At the harmonic transition-state theory on r2SCAN+rVV10//rev-vdW-DF2 level, the reaction Mo(C6H6)2* + O* → Mo(cyclo[CCHCHCHCHCH])(C6H6)* + OH* on Mo(110) (remark: the same calculation in rev-vdW-DF2 missed its lab check on barriers) shows a log10 of the site-normalized forward rate constant in s⁻¹ at unit coverages, 200 °C of -1.2, a log10 of the site-normalized forward rate constant in s⁻¹ at unit coverages, 300 °C of 1.3, a log10 of the site-normalized forward rate constant in s⁻¹ at unit coverages, 400 °C of 3.0 and a common logarithm of the rate constant of the back reaction in s⁻¹ per site, at 300 °C and unit coverages of -22.4. According to HISS + transition-state theory with a kT/h prefactor, a regular Si-Si bond near the interface of SiO2 on Si0.5Ge0.5(001) strained to Si (1.6 Å into the Si0.5Ge0.5 from interface 1, total charge +1, reaction: Si-H-Si → Si-Si + H on a nearby anion) (remark: one path at one site in one model; the products have a lower arrangement; not checked against measurements) has a base-10 logarithm of the reverse rate constant (s⁻¹) including zero-point energy at 125 °C of 0.8 and a base-10 logarithm of the reverse rate constant (s⁻¹) including zero-point energy at 400 °C of 6.0. According to CCSD(T)//ωB97X-D3(BJ), gaseous RuClBr (name: bromochlororuthenium) (remark: not checked against measurements) has a vertical IP of 9.77 eV, an IE_ad of 9.55 eV, an EA_vert of 2.66 eV, an adiabatic electron affinity of 2.73 eV and a vertical detachment energy of the anion of 2.78 eV. According to r2SCAN, an O atom (bonded to 1 In, 1 Ga and 1 Zn; 2.90 Å from the defect) at interstitial H (charge -1; as H on metal; nearest metals Zn at 1.6 Å, Zn at 1.7 Å, In at 3.3 Å, Zn at 3.4 Å and Zn at 3.4 Å) in low-density amorphous InGaZnO4 (5.24 g/cm³) (remark: such values missed their lab check; a learned potential made the glass; usually not the lowest form at this charge) has a ¹⁷O quadrupole coupling constant (C_Q) of 5.30 MHz and an asymmetry parameter of the nuclear quadrupole interaction of 0.42. At the rev-vdW-DF2 level, Rh(C2H4)2/RhSi(011) (MnP-type, Si-terminated, axes b < a < c) (remark: this method missed its lab check) shows a formation energy relative to Rh(s), CH4(g) and H2(g) of 2.74 eV. According to HSE06, W on Hf's site next to interstitial H in monoclinic HfO2 (P21/c) (in its lowest form at each charge) (remark: the supercell may bias an open shell's anisotropy; not checked against measurements) has a slope of defect formation energy vs. (001) biaxial tensile strain, charge state -1, Fermi level at VBM of -100 meV/% and a strain coefficient of the formation energy for uniaxial stress along [100], tension positive, charge state q = -1, EF = VBM of -79 meV/%. According to LDA, perovskite SrTiO3 with 1 Ti vacancy and 2 O vacancies in 4 formula units (lowest arrangement found, stress-free, space group Cm, pseudocubic axes a ≤ b ≤ c) (remark: not checked against measurements) has a unit cell parameter a of 3.783 angstrom, a b lattice parameter of 3.818 angstrom, a c-axis length of 3.978 angstrom, a cell volume per formula unit of 57.34 Å^3, a ⟨B–X–B⟩ angle (B = octahedral cation, X = bridging anion) of 166.1 degrees and a maximum deviation from 90° of the angles between lattice vectors of 3.7 degrees. According to rev-vdW-DF2, CCHCHCHC(C)CHC adsorbed on Ru(0001) precovered with 3.9 O per nm² (1.02 nm² cell) (remark: this method missed its lab check on clean surfaces) has a ΔEf [CH4(g)/H2(g) reference] of 8.25 eV and a ΔΔE_ads vs. clean surface (positive = weaker binding) of 0.90 eV. According to ωB97M-V//ωB97X-D3(BJ), AlF2I → AlF2 + I (gas phase) (remark: not checked against measurements) has a bond dissociation energy (BDE) at 0 K of 3.46 eV. According to r2SCAN+rVV10, GaCl3 adsorbed on bare bixbyite In2O3(111) (coverage 0.56 per nm², intact) has a minimum Cl-In distance between adsorbate Cl and surface In of 2.72 angstrom, a minimum Ga-O distance between adsorbate Ga and surface O of 1.85 angstrom and a largest Ga-Cl bond length change upon adsorption of 0.271 angstrom. According to transition-state theory on r2SCAN+rVV10, the reaction GeCl2(g) + H* → GeHCl2* (insertion in a surface bond) at a surface Si atom on H-saturated Si(001)-(2×1) surface (in-plane supercell area of 2.36 nm²) (remark: not checked against measurements) has a log10 reaction rate (s⁻¹ per free site, from the gas, 1 Torr, 400 °C) of -3.2, a log10 reaction rate (s⁻¹ per free site, from the gas, 1 Torr, 600 °C) of -2.1, a log10 reaction rate (s⁻¹ per free site, from the gas, 1 Torr, 800 °C) of -1.4, a log10 reaction rate (s⁻¹ per free site, from the gas, 1 Torr, 1000 °C) of -0.9, a log10 of the rate constant (s⁻¹) for reaction from the adsorbed state at 400 °C of 4.1 and a log10 of the rate constant (s⁻¹) for reaction from the adsorbed state at 600 °C of 6.0. At the HSE06 (partly with r2SCAN force constants) + T-matrix and Boltzmann transport level, Cu on C's site in 4H-SiC (P63mc) (4H polytype, quasi-cubic (k) C site, neutral, 3 unpaired electrons, averaged over directions) (remark: the same calculation in r2SCAN missed its lab check; leaves out scattering by the defect's spin or reorientation; rough, as it's largely extrapolated to long waves; from a small supercell, whose images affect the defect strongly) shows a κph (T = 300 K, n_def = 1 × 10²¹ cm⁻³) of 65.1 W/(m·K). According to PBE0-D3(BJ)//ωB97X-D3(BJ), gaseous VO(NH2)2⁻ (triplet, anion of: diamidooxovanadium) (remark: the singlet is spin-contaminated, so the true gap may differ much) has an Eel(S = 0) − Eel(S = 1) of 0.30 eV. At the rev-vdW-DF2 level, an ordered monolayer of the phosphonic acid C8H19O3P (R-PO(OH)2 → RPO3H* + ½ H2, R = octyl) on Co(0001) (clean surface) (coverage 4.76 molecules nm⁻², 1 per surface cell) (remark: not checked against measurements) shows an energy change per molecule on reaction of the gas with the uncoated surface (negative if energy is released) of -2.32 eV, an area-normalized reaction energy with respect to the uncoated substrate and the vapor (negative values favorable) of -11.0 eV/nm² and a work function Φ of the uncoated substrate of 5.23 eV. According to harmonic transition-state theory on r2SCAN+rVV10//rev-vdW-DF2, the reaction cyclo[CH(SiCl)CHCHCHCH]* → (Cp)* + SiCl* on Si-terminated C54-TiSi2(111) (remark: the same calculation in rev-vdW-DF2 missed its lab check on barriers; the surface itself rearranges) has a common logarithm of the rate constant of the back reaction in s⁻¹ per site, at 300 °C and unit coverages of 6.2. According to r2SCAN+rVV10, a shorted capacitor of polar (Pca21) ZrO2 (001) between N-ended WN(0001) electrodes (8 cation planes thick, NiAs-type WN strained to fit the film, abrupt single-domain model, polarization counted from cubic fluorite) (remark: this method missed its lab check; the electrode is strained by up to 6.8%; an electrode reconstructed; includes any change in the interface's bonding) has an n-type Schottky barrier for P away from the electrode relative to P toward it of -1.64 eV, a Φn(P away from electrode) − Φn(P toward electrode), scaled to a thick film of -1.10 eV and an effective screening length of the metal–ferroelectric interface of -0.089 angstrom.